Computed values

Li2PdIn (F-43m, #216); vdW-DF-cx; formation energy per atom: -0.44 eV per atom
HfNiAgAl (F-43m, #216); DFT (r2SCAN); mass density: 9.928 g/cm³; mean nearest-neighbour distance: 2.724 Å; cell parameter a: 6.290 Å; avg. NN distance at the Hf site (8 neighbors): 2.724 Å